Simulation summary

| crystal | symmetry | theory | result |
|---|---|---|---|
| Mn3Si3O10 | C2/c | r2SCAN+U | distance to the next valence band of its spin 0.31 eV |
| Ca3V2Si4O14 | C2/c | r2SCAN+U | distance to the next valence band of its spin 0.00 eV; distance to the valence top of the other spin 0.03 eV |